Calculated properties

ωB97M-V/SMD//B3LYP-D4 with no outer waters predicts that the conversion of aqueous [Pb(NH$_{3}$)$_{2}$(H$_{2}$O)$_{2}$]²⁺ to [Pb(NH$_{3}$)$_{3}$(H$_{2}$O)$_{2}$]²⁺ by uptake of one NH$_{3}$ (remark: this method missed its lab check; the method's mean absolute error on like measurements is 8.1 log units) has a log10 of the complex formation constant at 25 °C of 1.6 and a standard Gibbs free energy change for the reaction at 25 °C of -9.3 kJ/mol.
ωB97M-V/SMD//B3LYP-D4 with 12 explicit outer waters gives the aqueous equilibrium [Ru(H2O)6]²⁺ + C3H3N2⁻ ⇌ [Ru(C3H4N2)(OH)(H2O)4]⁺ + H2O (ligand, in any protonation state: pyrazole) (remark: this method missed its lab check; the method's mean absolute error on like measurements is 1.8 log units; a structure keeps a stray imaginary mode) a log10 of the complex formation constant at 25 °C of 14.1 and a standard Gibbs free energy change for the reaction at 25 °C of -80.3 kJ/mol.
ωB97M-V/C-PCM//B3LYP-D4 with no outer waters gives the aqueous equilibrium [In(H2O)6]³⁺ + C2H4O7P2⁴⁻ ⇌ [In(C2H5O7P2)(OH)(H2O)3]⁻ + 2 H2O (ligand, in any protonation state: 1-hydroxyethane-1,1-diphosphonate) (remark: the same calculation in ωB97M-V/SMD missed its lab check) a log10 of the complex formation constant at 25 °C of 79.1.
ωB97M-V/C-PCM//B3LYP-D4 with no outer waters predicts that the anation of [Co(H$_{2}$O)$_{6}$]³⁺ by NO$_{3}$⁻ in aqueous medium to yield [Co(NO$_{3}$)(H$_{2}$O)$_{5}$]²⁺ and H$_{2}$O (ligand, in any protonation state: nitrate) (remark: the same calculation in ωB97M-V/SMD missed its lab check) has a log10 of the complex formation constant at 25 °C of 12.6.
PBE0-D3(BJ)/SMD//B3LYP-D4 with no outer waters predicts that the reaction [Zn(H$_{2}$O)$_{6}$]²⁺ + C$_{4}$H$_{5}$NO$_{4}$²⁻ ⇌ [Zn(C$_{4}$H$_{5}$NO$_{4}$)(H$_{2}$O)$_{3}$] + 3 H$_{2}$O in aqueous solution (ligand, in any protonation state: iminodiacetate) (remark: the same calculation in ωB97M-V/SMD missed its lab check; the method's mean absolute error on like measurements is 8.8 log units) has a log10 of the complex formation constant at 25 °C of 20.3.
r2SCAN-D4/SMD//B3LYP-D4 with 12 explicit outer waters predicts that the reaction [Sn(H$_{2}$O)$_{5}$]²⁺ + C$_{2}$O$_{4}$²⁻ ⇌ [Sn(C$_{2}$O$_{4}$)(H$_{2}$O)$_{2}$] + 3 H$_{2}$O in aqueous solution (ligand, in any protonation state: oxalate) (remark: the same calculation in ωB97M-V/SMD missed its lab check; the method's mean absolute error on like measurements is 1.9 log units) has a log10 of the complex formation constant at 25 °C of 5.5.
PBE0-D3(BJ)/SMD//B3LYP-D4 with 12 explicit outer waters gives [Ag(H$_{2}$O)$_{4}$]⁺(aq) + C$_{3}$H$_{3}$N$_{2}$⁻(aq) ⇌ [Ag(C$_{3}$H$_{4}$N$_{2}$)(OH)](aq) + 3 H$_{2}$O (ligand, in any protonation state: pyrazole) (remark: the same calculation in ωB97M-V/SMD missed its lab check; the method's mean absolute error on like measurements is 2.2 log units) a log10 of the complex formation constant at 25 °C of 8.7.
LC-ωPBE-D3(BJ)/SMD//B3LYP-D4 with no outer waters gives the aqueous equilibrium [Al(H2O)6]³⁺ + C3H6NO2⁻ ⇌ [Al(C3H7NO2)(OH)(H2O)4]²⁺ + H2O (ligand, in any protonation state: β-alaninate) (remark: the same calculation in ωB97M-V/SMD missed its lab check; the method's mean absolute error on like measurements is 8.8 log units) a log10 of the complex formation constant at 25 °C of 22.4.
r2SCAN-D4/SMD//B3LYP-D4 with 12 explicit outer waters gives the formation of the neutral aqueous complex [BiF$_{3}$(H$_{2}$O)$_{4}$] from [BiF$_{2}$(H$_{2}$O)$_{5}$]⁺ and F⁻ with release of H$_{2}$O (remark: the same calculation in ωB97M-V/SMD missed its lab check; the method's mean absolute error on like measurements is 1.9 log units) a log10 of the complex formation constant at 25 °C of 2.3.
ωB97M-V/SMD//B3LYP-D4 with 12 explicit outer waters plus a DLPNO-CCSD(T) correction found without them gives the aqueous equilibrium [YF4(H2O)3]⁻ + F⁻ ⇌ [YF5(H2O)]²⁻ + 2 H2O (remark: the same calculation in ωB97M-V/SMD missed its lab check; the method's mean absolute error on like measurements is 2.3 log units) a log10 of the complex formation constant at 25 °C of -0.7.
PBE0-D3(BJ)/SMD//B3LYP-D4 with no outer waters predicts that the conversion of aqueous [Fe(H$_{2}$O)$_{6}$]²⁺ to [Fe(CN)(H$_{2}$O)$_{5}$]⁺ by uptake of CN⁻ and loss of H$_{2}$O (ligand, in any protonation state: cyanide) (remark: the same calculation in ωB97M-V/SMD missed its lab check; the method's mean absolute error on like measurements is 8.8 log units) has a log10 of the complex formation constant at 25 °C of 10.9.
r2SCAN-D4/SMD//B3LYP-D4 with 12 explicit outer waters gives the conversion of aqueous [Ni(H$_{2}$O)$_{6}$]²⁺ to [Ni(C$_{2}$F$_{3}$O$_{2}$)(H$_{2}$O)$_{5}$]⁺ by uptake of C$_{2}$F$_{3}$O$_{2}$⁻ and loss of H$_{2}$O (ligand, in any protonation state: trifluoroacetate) (remark: the same calculation in ωB97M-V/SMD missed its lab check; the method's mean absolute error on like measurements is 1.9 log units) a log10 of the complex formation constant at 25 °C of 3.4.
PBE0-D3(BJ)/SMD//B3LYP-D4 with 12 explicit outer waters predicts that the aqueous equilibrium [TiF4(H2O)2] + F⁻ ⇌ [TiF5(H2O)]⁻ + H2O (remark: the same calculation in ωB97M-V/SMD missed its lab check; the method's mean absolute error on like measurements is 2.2 log units) has a log10 of the complex formation constant at 25 °C of 5.7.
r2SCAN-D4/SMD//B3LYP-D4 with 12 explicit outer waters predicts that ligand exchange in water (C$_{2}$H$_{7}$NO + [Ga(H$_{2}$O)$_{6}$]³⁺ ⇌ [Ga(C$_{2}$H$_{7}$NO)(H$_{2}$O)$_{4}$]³⁺ + 2 H$_{2}$O) (ligand, in any protonation state: ethanolamine) (remark: the same calculation in ωB97M-V/SMD missed its lab check; the method's mean absolute error on like measurements is 1.9 log units) has a log10 of the complex formation constant at 25 °C of 7.4.
r2SCAN-D4/SMD//B3LYP-D4 with 12 explicit outer waters predicts that the conversion of aqueous [Ca(H$_{2}$O)$_{8}$]²⁺ to [Ca(H$_{2}$PO$_{4}$)(H$_{2}$O)$_{7}$]⁺ by uptake of H$_{2}$PO$_{4}$⁻ and loss of H$_{2}$O (ligand, in any protonation state: phosphate) (remark: the same calculation in ωB97M-V/SMD missed its lab check; the method's mean absolute error on like measurements is 1.9 log units) has a log10 of the complex formation constant at 25 °C of -0.3.
ωB97M-V/SMD//B3LYP-D4 with no outer waters gives the aqueous 1:1 reaction of [Ga(H$_{2}$O)$_{6}$]³⁺ with the CO$_{3}$²⁻ anion yielding [Ga(HCO$_{3}$)(OH)(H$_{2}$O)$_{4}$]⁺ plus H$_{2}$O (ligand, in any protonation state: carbonate) (remark: this method missed its lab check; the method's mean absolute error on like measurements is 8.1 log units) a log10 of the complex formation constant at 25 °C of 30.6 and a standard Gibbs free energy change for the reaction at 25 °C of -174.5 kJ/mol.